Calculations on an O vacancy with added 2 F near the interface of HfO2/SiO2 on Si(001) (0.1 Å into the amorphous SiO2 from interface 1, the upper (001) face of Si against SiO2) with HSE06 (remark: one site in one model; not checked against measurements) yield a binding energy (positive if bound) relative to 2 separate atoms of interstitial F 6.5 Å into the Si (Fermi level at the VBM of Si) of 2.79 eV, a binding energy (positive if bound) relative to 2 separate atoms of interstitial F 6.5 Å into the Si (Fermi level at mid-gap of Si) of 3.92 eV and a binding energy (positive if bound) relative to 2 separate atoms of interstitial F 6.5 Å into the Si (Fermi level at the CBM of Si) of 3.99 eV.